Computed values

Compound, Space group, Theory, States at Fermi level with spin-orbit coupling [per eV per atom]
hexagonal Sn4Pd6Ba, P-6m2, DFT-r2SCAN, 0.43
tetragonal SnNi9Ge2, P4/mmm, DFT-r2SCAN, 0.46